Computed values

formula & case & functional & remark & result \\
\hline
4H-SiC & arsenic–fluorine complex (As$_{Si}$–F$_{C}$), 4H polytype, charge 0, on the Si site with 4 C at 1.89 to 1.90 Å and the C site with 4 Si at 1.89 Å, atom: As with 3 C at 1.97 to 2.00 Å and 1 F at 2.56 Å, part of the defect & HSE06 ΔSCF on r2SCAN geometries & such values missed their lab check & As 3d BE shift referenced to the arsenic-on-silicon defect with charge +1 -1.99 eV \\
reaction Rh(EtCp)(chd)* + O* → Rh(cyclo[CH2CHCHCHCHCH])(EtCp)* + OH* on Rh(100) & chd: 1,3-cyclohexadiene & harmonic transition-state theory on rev-vdW-DF2 & this method missed its lab check on barriers & log10 of the forward rate constant in site⁻¹ s⁻¹ at 200 °C and unit coverages -2.1; log10 of the forward rate constant in site⁻¹ s⁻¹ at 300 °C and unit coverages 0.6; log10 of the forward rate constant in site⁻¹ s⁻¹ at 400 °C and unit coverages 2.4 \\
interstitial H near the interface of Al2O3 on cation-terminated In0.5Ga0.5As(001) & 0.4 Å into the amorphous Al2O3 from interface 1, the upper cation-terminated (001) face of In0.5Ga0.5As against Al2O3, bonded to 1 O at charge +1, bonded to 1 In at charge -1 & r²SCAN & one site in one model; shallow levels aren't counted & stable charge state q for E$_{F}$ anywhere in the In$_{0.5}$Ga$_{0.5}$As band gap 1 e \\
amorphous In-Ga-Zn oxide (In:Ga:Zn = 2:1:3) & O atom (neighbours Ga at 2.01 Å (which has 4 O), Ga at 2.01 Å (4 O), Zn at 2.06 Å (4 O), Zn at 2.14 Å (4 O); 2.21 Å from the defect) at an O vacancy (charge +2; the missing O was bonded to 1 In, 1 Ga and 2 Zn; nearest metals Zn at 2.1 Å, Zn at 2.2 Å, In at 2.4 Å, Ga at 2.5 Å and In at 3.0 Å), 1 eV broadening, energy scale calibrated to ZnO's measured peak & r2SCAN with a full core hole & such values missed their lab check; a learned potential made the glass & O K-edge onset energy (σ = 0.25 Mb) 532.76 eV; O K-edge XAS intensity-weighted average energy (IWAE, 528–548 eV) 538.02 eV; photon energy hν of the single maximum in the O K-edge photoabsorption cross-section 535.1 eV \\
a-InGaZnO (In:Ga:Zn = 5:1:3) & O atom (bonded to 1 In, 1 Ga and 1 Zn; 2.66 Å from the defect) at an O vacancy (charge 0; the missing O was bonded to 2 In, 1 Ga and 1 Zn; nearest metals In at 1.7 Å, In at 1.9 Å, Zn at 2.6 Å, Ga at 3.2 Å and Ga at 3.3 Å) & LAK on r2SCAN geometries & such values missed their lab check; a learned potential made the glass & ¹⁷O quadrupole coupling C_Q (eQV_zz/h) 4.74 MHz \\
chlorinated monoclinic HfO2(-111), with 9.2 Cl per nm² & reaction Hf* + 4 Cl* + 4 CH3SH(g) → Hf vacancy + Hf(SCH3)4(g) + 4 HCl(g) at a top Hf atom (originally bonded to 4 O and 3 Cl), 1.31 nm² cell & r2SCAN+rVV10 & this method missed its lab check on which materials etch; includes the strain of a crowded layer; may include a rearrangement of the surface & overall reaction energy, normalized per atom removed 4.37 eV \\
interstitial H atom close to the interface between Al$_{2}$O$_{3}$ and 4H-SiC(0001) & 2.5 Å into the 4H-SiC from interface 2, the C face, (000-1), of 4H-SiC against Al2O3, bonded to 1 C + 1 Si at charge +1, bonded to 1 C at charge -1 & HSE & one site in one model; this method missed its lab check & a$_{iso}$ (29Si, atom with the most spin, q = 0) -283.9 MHz \\
vacant Ga site near the interface of pseudomorphic Al$_{0.5}$Ga$_{0.5}$N on GaN(0001) & 1.6 Å into the Al0.5Ga0.5N from interface 1, the Ga face, (0001), of GaN against Al0.5Ga0.5N, at a site bonded to 4 N & r²SCAN & one site in one model; a metastable level in HSE06; the defect moves or rebonds away from this site; the same calculation in HSE06 missed its lab check & energy of the +3/+2 transition level relative to the valence-band edge of GaN 0.32 eV \\
GaN & boron–magnesium complex (B$_{Ga}$–Mg$_{Ga}$), charge 0, spin 1/2, about C1 symmetry, nucleus: Ga with 4 N at 1.88 to 1.95 Å, 1.94 Å from the atom with the most spin & HSE & the isotropic part lacks core polarization & principal value of A(⁶⁹Ga) closest to zero -92.6 MHz; ⁶⁹Ga principal hyperfine coupling constant (second largest in magnitude) -94.4 MHz; principal value of A(⁶⁹Ga) with the greatest magnitude -95.3 MHz \\
interstitial H defect in the near-interface region of an amorphous Al$_{2}$O$_{3}$/monolayer MoS$_{2}$ stack & 0.4 Å into the monolayer MoS2 from interface 2, bonded to 1 O at charge +1, bonded to 1 Al at charge -1 & HISS & one site in one model; one charge is only metastable; its depth differs with its charge; the same calculation in HSE06 missed its lab check & trap energy above the valence band of 1L MoS$_{2}$, +1/0 transition 3.54 eV \\
MgO & fluorine–fluorine complex (F$_{O}$–F$_{O}$), charge +1, spin 1/2, about D2h symmetry, nucleus: O with 6 Mg at 2.02 to 2.14 Å, 2.02 Å from the atom with the most spin, mean of 4 alike & r2SCAN on HSE06 geometries & this charge is never the stable one & spin density integrated over the atom's Voronoi cell 0.006 electrons \\
bare (10$\bar{1}$0) face of AlN & Ga atom (bonded to 3 C, and to N of the surface) of intact adsorbed GaEt3, coverage 1.08 per nm² & r2SCAN ΔSCF on r2SCAN+rVV10 geometries & not checked against measurements; at best metastable, as a reacted form is lower & Ga 2p3/2 chemical shift relative to Ga bonded to 3 C in gaseous triethylgallium -0.95 eV; initial-state part of the Ga 2p3/2 shift (relative to Ga bonded to 3 C in gaseous GaEt3) 0.35 eV; final-state (screening) part of the Ga 2p3/2 shift (relative to Ga bonded to 3 C in gaseous GaEt3) -1.30 eV \\